Calculated properties

Within PBE, Hf2Au [I4/mmm, #139] (under -0.75% of biaxial strain in the (001) plane) is found to have a density of states within about 0.4 eV of the Fermi level of 0.475 states/eV per atom.
Within r²SCAN, Ge substituting for P (site 1 of 4) in PtSn3P2 [P1] (8.33% Ge) is found to have a density of states within about 0.4 eV of the Fermi level of 0.179 states/eV per atom.
A neutral O interstitial in HfZrH4 [Imma] (24-atom cell) was studied in LDA, where its density of states within about 0.4 eV of the Fermi level equals 0.253 states/eV per atom.
A neutral Sn vacancy defect in GaSnTe2 [P4/mmm, #123] (32-atom cell) was studied in revTPSS, where its density of states within about 0.4 eV of the Fermi level equals 0.494 states/eV per atom.
Within PBE, the neutral H interstitial in AlB2-type TaB2 (under +0.75% of biaxial strain in the (0001) plane, 24-atom cell) is found to have a density of states within about 0.4 eV of the Fermi level of 0.319 states/eV per atom.
Within SCAN, MoAl5 [R-3c, #167] is found to have a density of states within about 0.4 eV of the Fermi level of 0.250 states/eV per atom.
Within PBE, Sn2CdSeTe2 [P3m1, #156] is found to have a density of states within about 0.4 eV of the Fermi level of 0.155 states/eV per atom.
Within r²SCAN, Nb substituting for Sn in ZrSnSe4 [P2/m] (1 in 4) is found to have a density of states within about 0.4 eV of the Fermi level of 0.192 states/eV per atom.
Within PBE+D3(BJ), BaSrAl7Ga [Cm, #8] is found to have a density of states within about 0.4 eV of the Fermi level of 0.290 states/eV per atom.
Hf2SSe2Te [P3m1, #156] (under +1.2% of biaxial strain in the (0001) plane (on the ordered crystal's own axes)) was studied in LDA, where its density of states within about 0.4 eV of the Fermi level equals 0.180 states/eV per atom.
Within PBE, Na4Fe3ZnAs4 [Pmm2] is found to have a density of states within about 0.4 eV of the Fermi level of 0.623 states/eV per atom, a spin polarisation near the Fermi level of -30.33 % and a largest spin moment on one atom of 2.562 μB.
Pd was studied in PBE (remark: doubtful), where its density of states within about 0.4 eV of the Fermi level equals 1.650 states/eV per atom.
TaNbN2 [Imm2] was studied in PBE, where its density of states within about 0.4 eV of the Fermi level equals 0.089 states/eV per atom.
Within AM05, Pt (remark: doubtful) is found to have a density of states within about 0.4 eV of the Fermi level of 1.559 states/eV per atom.
Within RPBE, a Ge-for-Sb substitution in In2PSb [P3m1, #156] (under +0.5% of biaxial strain in the (0001) plane, 1 in 9) is found to have a density of states within about 0.4 eV of the Fermi level of 0.108 states/eV per atom.
Sn5Ge11 [Pmm2, #25] was studied in PBEsol, where its density of states within about 0.4 eV of the Fermi level equals 0.073 states/eV per atom.
Within PBE, neutral antisite Si on the Sn sublattice (next to 4 Sn) in SiSn [P3m1, #156] (24-atom cell) is found to have a density of states within about 0.4 eV of the Fermi level of 0.130 states/eV per atom.
A freestanding sheet of Ta3CrSe8 was studied in PBEsol, where its density of states within about 0.4 eV of the Fermi level equals 0.337 states/eV per atom, its spin polarisation near the Fermi level equals -17.27 % and its largest spin moment on one atom equals 1.857 μB.
Within PBEsol, TiZrCN [P4mm, #99] is found to have a density of states within about 0.4 eV of the Fermi level of 0.249 states/eV per atom.
Ti3Ni3Al2 [Pm, #6] was studied in LDA, where its density of states within about 0.4 eV of the Fermi level equals 0.922 states/eV per atom.
Within GFN1-xTB (tight binding), the neutral Ge self-interstitial in SnGe10Si [Pm, #6] (24-atom cell) is found to have a density of states within about 0.4 eV of the Fermi level of 0.169 states/eV per atom.
Within r²SCAN+rVV10, a freestanding sheet of HfGeSe3S is found to have a density of states within about 0.4 eV of the Fermi level of 0.198 states/eV per atom.
Within LDA, In2NP [P3m1, #156] is found to have a density of states within about 0.4 eV of the Fermi level of 0.120 states/eV per atom.
NaBaIn2GaP4 [P-42m, #111] was studied in PBE (remark: doubtful), where its density of states within about 0.4 eV of the Fermi level equals 0.098 states/eV per atom.